Calculations on rhombohedral Sr3Pt2 in R-3, #148 with r²SCAN yield a mean Bader basin volume (Sr) of 22.6 Å³ and a mean Bader basin volume (Pt) of 39.9 Å³. With r²SCAN, we obtain for SrHfGe2O7 in C2 a field gradient Vzz (Sr) of 11.7 ×10²¹ V/m², a field gradient's asymmetry (Sr) of 0.85, a quadrupole coupling size (Sr) of 86.6 MHz, a highest NQR line (Sr) of 13.6 MHz, a field gradient Vzz (Hf) of -16.3 ×10²¹ V/m² and a field gradient's asymmetry (Hf) of 0.22.